Calculations on Al2Mg2S3Te2 [P-3m1] with DD-RSH-CAM+SOC yield a theoretical band gap of 3.15 eV.